First-principles data

1. Au2HgGeTe2S2 [C2]: DFT (LDA) theoretical bandgap energy 0.0 eV
2. HgTa<sub>2</sub>O<sub>6</sub> [P4<sub>2</sub>/mnm, no. 136]: mBJ theoretical bandgap energy 3.8 eV
3. Ge<sub>3</sub>Si<sub>3</sub>C<sub>4</sub> [R3m, no. 160]: DFT (LDA) average DOS within approximately ±0.2 eV of the Fermi level 0.214 states/eV per atom
4. Zn<sub>3</sub>Se<sub>2</sub>Te [I-4m2, no. 119]: Stillinger-Weber (force field) K<sub>0</sub> 74 GPa
5. UCuP<sub>2</sub> [I4/mmm, no. 139], +4.5% biaxial strain in the (001) plane: hybrid DFT (HSE06) (remark: doubtful) average volume per atom 18 Å3/atom
6. SnPd<sub>3</sub>Te<sub>6</sub> [R3m, no. 160]: MACE-MPA-0 (machine-learned potential) average volume per atom 26 Å3/atom
7. Sc3Al [Pm-3m], on the lattice of Sc3Sn: DFT-PBEsol average DOS within approximately ±0.2 eV of the Fermi level 1.485 states/eV per atom, average electron speed at the Fermi level 2.194 10⁵ m/s, polycrystalline shear modulus in the Voigt-Reuss-Hill approximation 40.46 GPa, E<sub>VRH</sub> 98.23 GPa, elastic constant C<sub>11</sub> 98.26 GPa, elastic constant C<sub>12</sub> 36.71 GPa
8. PbTaNbV2O11 [R3m]: DFT (r2SCAN) average volume per atom 15 Å3/atom